PET-OMAD-S (machine-learned potential) run on GeSi2 (space group No. 44), (001) biaxial strain, ε = +1.6% finished: volume = 21 Å³ per atom
PET-OMAD-S (machine-learned potential) run on In6P5As (space group No. 6), (001) biaxial strain, ε = +3% finished: volume = 27 Å³ per atom
MACE-MPA-0 (machine-learned potential) run on KFe2As2 (space group No. 139) finished: volume = 20 Å³ per atom
DFT-PBEsol run on InBAs2 (space group R3m) finished: volume = 20 Å³ per atom
r2SCAN+D3(BJ) run on TiPt3SSe7 (space group No. 6) finished: volume = 21 Å³ per atom
PET-OMAD-S (machine-learned potential) run on Cs3LuCl3Br3 (space group No. 160) finished: volume = 42 Å³ per atom
MACE-MPA-0 (machine-learned potential) run on SiGe (space group No. 6), -1% [001] uniaxial strain finished: volume = 22 Å³ per atom
GFN1-xTB (tight binding) run on W2Mo2Se7Te (space group No. 6), (100) biaxial strain, ε = +0.75% (remark: doubtful: it relaxed to a cell whose proportions differ from the given one's by over 8%) finished: volume = 19 Å³ per atom
DFT-PBEsol run on TiPtSi (space group No. 216) finished: volume = 17 Å³ per atom
PET-OMat-S (machine-learned potential) run on Hg3ZnSSe3 (space group R3m) finished: volume = 28 Å³ per atom
vdW-DF-C09 run on NiP2TiSe6 (space group No. 5) finished: volume = 22 Å³ per atom
DFT-PBE run on Nb3MoRu5Co3 (space group No. 25), +2% [001] uniaxial strain finished: volume = 14 Å³ per atom